First-principles data

[r2SCAN, against HSE06's band edges] ordered Hg0.25Zn0.75O in Pmn21, point defect N_O: donor level below the CBM = 0.79 eV, acceptor charge transition level referenced to the VBM = 1.07 eV, ionisation energy of the defect's deepest level with respect to the closer band edge = 0.44 eV
[r2SCAN, against HSE06's band edges] rhombohedral perovskite lanthanum aluminate, point defect Zn_i: donor level below the CBM = 0.53 eV, acceptor charge transition level referenced to the VBM = 4.94 eV, ionisation energy of the defect's deepest level with respect to the closer band edge = 1.02 eV
[r2SCAN+rVV10, against HSE06's band edges] Cd2HgSe3 in Cc, point defect N_Se: donor level below the CBM = 0.82 eV
[r2SCAN, against HSE06's band edges] ZnCu2GeTeS3 in Cm, point defect Ir_Cu: donor level below the CBM = 0.54 eV, acceptor charge transition level referenced to the VBM = 0.85 eV, ionisation energy of the defect's deepest level with respect to the closer band edge = 0.54 eV, photon energy ħω_max at the maximum of the defect emission band = 0.43 eV, classical capture barrier = 0.28 eV
[r2SCAN, against HSE06's band edges] silicon dicarbodiimide (Si(CN2)2) in Pn-3m, point defect H_i: donor level below the CBM = 3.04 eV, ionisation energy of the defect's deepest level with respect to the closer band edge = 2.63 eV, acceptor charge transition level referenced to the VBM = 2.63 eV, defect formation energy of interstitial hydrogen in the +1 charge state for EF at the top of the valence band = -0.63 eV
[r2SCAN, against HSE06's band edges] Cu3Ag3P2S8 in P1, point defect Mg_i: donor level below the CBM = 1.12 eV, ionisation energy of the defect's deepest level with respect to the closer band edge = 1.16 eV
[r2SCAN, against HSE06's band edges] scandium(III) sulfide (Sc2S3) in Fddd, point defect N_S: donor level below the CBM = 1.66 eV, acceptor charge transition level referenced to the VBM = 0.33 eV, ionisation energy of the defect's deepest level with respect to the closer band edge = 0.33 eV, photon energy ħω_max at the maximum of the defect emission band = 1.15 eV, classical capture barrier = 0.59 eV
[a hydrogen-like model (on r2SCAN's band mass)] Sr5Ga6O14 in P21/c, Si on Ga's site (remark: a hydrogen-like estimate): donor level below the CBM = 0.04 eV, ionisation energy of the defect's deepest level with respect to the closer band edge = 0.04 eV
[r2SCAN, against HSE06's band edges] ZnMg2S3 in Cc, point defect N_S: donor level below the CBM = 3.51 eV, acceptor charge transition level referenced to the VBM = 1.00 eV, ionisation energy of the defect's deepest level with respect to the closer band edge = 1.00 eV
[r2SCAN, against HSE06's band edges] BiLaO3 in R3c, point defect Be_i: donor level below the CBM = 1.69 eV, acceptor charge transition level referenced to the VBM = 3.09 eV, ionisation energy of the defect's deepest level with respect to the closer band edge = 1.96 eV
[a hydrogen-like model (on r2SCAN's band mass)] ordered In0.5Ga1.5O3 in P-1, point defect Ag_i (remark: a hydrogen-like estimate): donor level below the CBM = 0.03 eV
[a hydrogen-like model (on r2SCAN's band mass)] ordered Cd0.5Zn0.5S in P-4m2, point defect Ga_Cd (remark: a hydrogen-like estimate): donor level below the CBM = 0.03 eV, ionisation energy of the defect's deepest level with respect to the closer band edge = 0.03 eV
[r2SCAN, against HSE06's band edges] ordered Ge0.75Si0.25O2 in P3221, point defect F_i: donor level below the CBM = 4.42 eV, acceptor charge transition level referenced to the VBM = 2.12 eV, ionisation energy of the defect's deepest level with respect to the closer band edge = 2.12 eV
[r2SCAN, against HSE06's band edges] magnesium fluoride (MgF2) in Pbcn, point defect O_i: donor level below the CBM = 7.89 eV, acceptor charge transition level referenced to the VBM = 4.98 eV, ionisation energy of the defect's deepest level with respect to the closer band edge = 4.68 eV
[r2SCAN, against HSE06's band edges] barium pentatitanate (BaTi5O11) in P21/c, point defect Rb_Ba: donor level below the CBM = 3.06 eV, acceptor charge transition level referenced to the VBM = 1.22 eV, ionisation energy of the defect's deepest level with respect to the closer band edge = 1.22 eV
[r2SCAN+rVV10, against HSE06's band edges] W2NCl9 in P21/c, point defect Li_i: donor level below the CBM = 0.86 eV, ionisation energy of the defect's deepest level with respect to the closer band edge = 0.86 eV
[r2SCAN, against HSE06's band edges] pyrochlore scandium disilicate, point defect F_i: donor level below the CBM = 3.99 eV, ionisation energy of the defect's deepest level with respect to the closer band edge = 1.68 eV, acceptor charge transition level referenced to the VBM = 1.68 eV
[a hydrogen-like model (on r2SCAN+rVV10's band mass)] ordered Hg0.5Cd0.5Te in P-4m2, point defect Zn_i (remark: a hydrogen-like estimate): donor level below the CBM = 0.00 eV, ionisation energy of the defect's deepest level with respect to the closer band edge = 0.01 eV
[r2SCAN, against HSE06's band edges] zinc-blende ZnSe in F-43m, interstitial H: donor level below the CBM = 0.78 eV, ionisation energy of the defect's deepest level with respect to the closer band edge = 0.78 eV, acceptor charge transition level referenced to the VBM = 1.63 eV, defect formation energy of interstitial hydrogen in the +1 charge state for EF at the top of the valence band = 0.84 eV
[r2SCAN, against HSE06's band edges] CaSiP2 in P41212, point defect Pd_Si: donor level below the CBM = 1.23 eV, acceptor charge transition level referenced to the VBM = 0.81 eV, ionisation energy of the defect's deepest level with respect to the closer band edge = 0.81 eV
[a hydrogen-like model (on r2SCAN+rVV10's band mass)] Ag2HgSnTeS3 in Cm, interstitial Zn (remark: a hydrogen-like estimate): donor level below the CBM = 0.01 eV, ionisation energy of the defect's deepest level with respect to the closer band edge = 0.03 eV
[r2SCAN, against HSE06's band edges] V2Bi24O41 in P222, point defect Mn_V: donor level below the CBM = 2.14 eV, acceptor charge transition level referenced to the VBM = 1.71 eV, ionisation energy of the defect's deepest level with respect to the closer band edge = 1.09 eV
[r2SCAN, against HSE06's band edges] kyanite (Al2SiO5) in P-1, interstitial F: donor level below the CBM = 5.32 eV, acceptor charge transition level referenced to the VBM = 2.38 eV, ionisation energy of the defect's deepest level with respect to the closer band edge = 2.38 eV
[a hydrogen-like model (on r2SCAN's band mass)] vysotskite (PdS) in P42/m, interstitial Au (remark: a hydrogen-like estimate): donor level below the CBM = 0.02 eV